First-principles data

We ran harmonic transition-state theory on RPBE//rev-vdW-DF2 on the reaction Al(iPr-amd)Cl2* → AlCl2* + iPr-amd* on Al/Ni-terminated NiAl(110) (iPr-amd: N,N'-diisopropylacetamidinate) (remark: the reactant is unbound in this method, so this means little) and found that its log10 of the forward rate constant in s⁻¹ (200 °C) is 6.5, its log10 of the forward rate constant in s⁻¹ (300 °C) is 7.6 and its log10 of the forward rate constant in s⁻¹ (400 °C) is 8.4.
When perovskite-phase BaZrO$_{3}$ with Ca occupying 4 of the Ba sites in 8 formula units (one quasi-random atomic arrangement, vanishing stress tensor, symmetry Pm, pseudo-cubic axes a, b, c from shortest to longest) is calculated with LDA (remark: the same calculation in PBEsol on the r2SCAN+rVV10 structure missed its lab check), the optical permittivity along a is 4.84, the optical permittivity along b is 4.80 and the optical permittivity along c is 4.84.